Calculated properties

| formula | space group | case | method | remark | unpaired-electron count n_unp at a net charge of +3 | unpaired-electron count n_unp at a net charge of 0 | unpaired-electron count n_unp at a net charge of -1 | unpaired-electron count n_unp at a net charge of -2 | unpaired-electron count n_unp at a net charge of -3 |
|---|---|---|---|---|---|---|---|---|---|
| Al3 In1 P4 | P-43m, #215 | In vacancy | r2SCAN with HSE06 band edges | further charges may be stable | 0.00 | 3 | 2 | 1 | 0.00 |